Calculated properties

Q: What does HSE06 give for a neutral Nb vacancy in NbCrPt6 (space group P4/mmm) (32-atom cell, from the pure elements) (remark: doubtful: it includes the strain energy of another functional's geometry)?
A: The formation energy E_f is 4.25 eV.

Task: estimate the TPSS result for Mg12S10TeSe (space group C2, monoclinic) (remark: doubtful: it includes the strain energy of another functional's geometry).
Answer: formation enthalpy -1.42 eV atom⁻¹

Task: estimate the HISS result for a (10-10) film of Y3PTe2 (slab thickness of about 11 Å, surface indexed in the ordered cell).
Answer: calculated band gap Eg 0.00 eV

Q: What does PBEsol give for a Ti_Ga center in 2H-CuGaO2 (space group P6_3/mmc, hexagonal) (1-in-8 replacement) (remark: doubtful: the moment doesn't fit the electron count, so bands are partly filled on this k-mesh)?
A: The total spin moment ms of the cell is 0.723 μ_B and the max. atomic spin moment ms is 0.602 μ_B.

Q: What does AM05 give for a Se_O center (site 3 of 5) in triclinic CaGe2O5 (x_Se = 5%)?
A: The calculated widest gap in the density of states around EF is 2.217 eV and the calculated energy separation between the highest filled and lowest empty states is 2.217 eV.

Q: What does PBEsol give for CoNiCu4(11-20) (space group P3m1, trigonal) (film 3.7 angstroms in thickness)?
A: The surface energy γ is 2.20 J/m^2.

Task: estimate the PET-OMat-S (machine-learned potential) result for Ni3AgSn2Bi (space group Cm).
Answer: modulus of rigidity (Hill average) 30.73 GPa, polycrystalline Young's modulus (Hill) 83.24 GPa, isotropic Poisson ratio (VRH) 0.354, polycrystalline longitudinal elastic wave velocity vl 3.796 km s⁻¹, transverse sound velocity vt of the polycrystalline aggregate 1.803 km s⁻¹ and elastic Debye temperature θD 229.0 K

Task: estimate the HSE06 result for FePd8 (space group I4/mmm, tetragonal).
Answer: magnetization M 0.73 Bohr magnetons per atom

Q: What does PBEsol give for Ga3SiCPN2 (space group Pm)?
A: The empirically estimated Vickers hardness is 13.91 GPa, the polycrystalline longitudinal elastic wave velocity vl is 7.440 km s⁻¹, the transverse sound velocity vt of the polycrystalline aggregate is 4.302 km s⁻¹ and the elastic Debye temperature θD is 606.9 K.

Task: estimate the PBEsol result for a Si_P center in hexagonal Cu3P (1-in-6 replacement).
Answer: ΔE_sub -0.23 eV

Q: What does PET-OMat-S (machine-learned potential) give for Cs3RbKNaAs2 (space group P3m1, trigonal)?
A: The formation enthalpy is -0.30 eV atom⁻¹.

Task: estimate the r2SCAN+SOC result for a neutral V_Cu center in Mo3Ir2Cu3 (space group R32, rhombohedral) (supercell size: 32 atoms).
Answer: near-Fermi-level density of states (DOS, window half-width ≈ 0.4 eV) 0.660 states/eV per atom